Simulation summary

crystal & case & functional & remark & core-level Hf 4f7/2 binding-energy shift (relative to the substrate's own line) [eV] \\
\hline
clean monoclinic HfO$_2$(-111) surface & surface Hf atom (bonded to 6 O, and to Se of the adsorbate; 1.3 Å below the adsorbate-free surface's top heavy atom; one of 2 alike) beside reacted H2Se (split into HSe (on Hf) and H (on O)), coverage 0.76 × 10¹⁴ cm⁻² & HSE06 ΔSCF on r²SCAN+rVV10 geometries & its lab check passed, but had no case like this; other products may be lower; less sure for a transition metal in a compound & 0.01 \\